Calculated properties

Q: What does RPBE on r²SCAN geometries give for titanium diffusing by the vacancy mechanism in AlSc [Pm-3m, cubic] (Sc-site substitutional–vacancy pair, vacancy also on the Sc site) (remark: not checked against measurements; the whole cell distorts, so it may depend on the cell's size; activation energies built on it missed their lab check)?
A: The barrier to long-range 3D migration is 1.53 eV and the maximum saddle-point energy of the dopant-moving jumps, with the lowest dopant–vacancy pair as zero is 1.53 eV.

Task: estimate the DD-r²SCAN result for As_i migration in N2OSi2 [Cmc2_1, orthorhombic] (path: the lowest for long-range travel along one line, charge +1) (remark: a change of spin could lower the barrier; not checked against measurements).
Answer: diffusion energy barrier 0.58 eV

Q: What does r2SCAN meta-GGA give for diffusion of the interstitial F along the Σ11 (113)[1-10] symmetric tilt grain boundary in L12 Al3Sc (remark: not checked against measurements)?
A: The activation energy for migration along [1-10] is 0.94 eV, the activation energy for migration along [33-2] is 1.32 eV, the minimum migration barrier over directions, relative to the bulk value is 0.35 eV and the migration barrier in the easiest direction minus the bulk's, plus the segregation energy is -0.97 eV.

Task: estimate the RPBE on r²SCAN geometries result for nickel diffusing by the vacancy mechanism in CMo [P-6m2, hexagonal] (Mo-site substitutional–vacancy pair, vacancy also on the Mo site) (remark: not checked against measurements; activation energies built on it missed their lab check).
Answer: activation energy for migration within the (001) plane 2.71 eV, upper bound on the migration barrier for three-dimensional diffusion 3.24 eV and maximum saddle-point energy of the dopant-moving jumps, with the lowest dopant–vacancy pair as zero 1.90 eV

Q: What does optB86b-vdW on r²SCAN geometries give for rhodium diffusing by the vacancy mechanism in MoN [Pnma, orthorhombic] (replacing molybdenum, paired with a molybdenum vacancy, with b < c < a) (remark: not checked against measurements; the perfect host can distort, which makes this less sure; activation energies built on it missed their lab check)?
A: The E_m along [010] is 2.91 eV, the upper bound on the migration barrier within the (100) plane is 3.15 eV, the upper bound on the migration barrier for three-dimensional diffusion is 3.16 eV and the maximum saddle-point energy of the dopant-moving jumps, with the lowest dopant–vacancy pair as zero is 1.66 eV.

Q: What does GGA-PBEsol give for diffusion of the interstitial B along the (114)[1-10] symmetric tilt grain boundary in C11b WSi2 (remark: not checked against measurements)?
A: The activation energy for migration along [1-10] is 1.70 eV, the activation energy for migration along [22-1] is 1.70 eV, the minimum migration barrier over directions, relative to the bulk value is 0.16 eV and the migration barrier in the easiest direction minus the bulk's, plus the segregation energy is -1.70 eV.

Q: What does r2SCAN meta-GGA give for Pt_i migration in NbSi2 [P6_222, hexagonal] (remark: not checked against measurements)?
A: The E_m along [100] is 1.69 eV, the barrier to long-range 3D migration is 2.02 eV and the solution energy at the highest saddle point, relative to bulk Pt is 3.84 eV.

Task: estimate the GGA-PBEsol result for Cu_i migration in wurtzite BeO (path: the lowest for long-range travel within one plane, charge 0) (remark: not checked against measurements).
Answer: diffusion energy barrier 0.55 eV

Task: estimate the r2SCAN meta-GGA result for V_O-mediated Cl_O diffusion in α-quartz GeO2 (path: the lowest for long-range travel along one line, charge +3) (remark: the pair may not be bound; not checked against measurements).
Answer: diffusion energy barrier 2.32 eV

Q: What does PBEsol on r²SCAN geometries give for Mn_i migration in Si2Ti [Cmcm, orthorhombic] (a < c < b) (remark: not checked against measurements)?
A: The activation energy for migration within the (010) plane is 3.91 eV, the upper bound on the migration barrier for three-dimensional diffusion is 3.99 eV and the solution energy at the highest saddle point, relative to bulk Mn is 4.62 eV.

Q: What does optB86b-vdW on r²SCAN geometries give for interstitial vanadium diffusion in B2Ta [P6/mmm, hexagonal] (remark: not checked against measurements)?
A: The activation energy for migration within the (001) plane is 2.05 eV, the barrier to long-range 3D migration is 2.39 eV, the solution energy at the highest saddle point, relative to bulk V is 9.55 eV, the energy cost of the true interstitial over the most stable form, where it replaces a host atom on its site is 1.57 eV and the E_m for the direct interstitial mechanism, solute never residing on a host site is 0.48 eV.

Task: estimate the r2SCAN meta-GGA result for N_i migration in zinc-blende AsGa [F-43m, cubic] (path: the lowest for long-range travel, charge -1).
Answer: diffusion energy barrier 1.61 eV

Task: estimate the optB86b-vdW on r²SCAN geometries result for nickel diffusing by the vacancy mechanism in RuSi [Pm-3m, cubic] (Ru-site substitutional–vacancy pair, vacancy also on the Ru site) (remark: not checked against measurements; an upper bound; activation energies built on it missed their lab check).
Answer: barrier to long-range 3D migration 3.43 eV and maximum saddle-point energy of the dopant-moving jumps, with the lowest dopant–vacancy pair as zero 2.01 eV

Task: estimate the GGA-PBEsol result for N migration by the interstitial mechanism in cubic Sc2O3 [Ia-3] (path: the lowest for long-range travel, charge +3) (remark: not checked against measurements).
Answer: diffusion energy barrier 0.52 eV

Task: estimate the PBEsol on r²SCAN geometries result for antimony diffusing by the vacancy mechanism in NZr [Fm-3m, cubic] (N-site substitutional–vacancy pair, vacancy also on the N site) (remark: not checked against measurements; activation energies built on it missed their lab check).
Answer: barrier to long-range 3D migration 3.22 eV and maximum saddle-point energy of the dopant-moving jumps, with the lowest dopant–vacancy pair as zero 2.72 eV

Task: estimate the r2SCAN meta-GGA result for iridium diffusing by the vacancy mechanism in Al2Cu [I4/mcm, tetragonal] (initial configuration Ir on Al site plus V(Al), ground-state pair has Ir shifted to the Cu site) (remark: not checked against measurements; a lower, disordered structure isn't counted; activation energies built on it missed their lab check).
Answer: barrier to long-range 3D migration 1.17 eV and maximum saddle-point energy of the dopant-moving jumps, with the lowest dopant–vacancy pair as zero 1.17 eV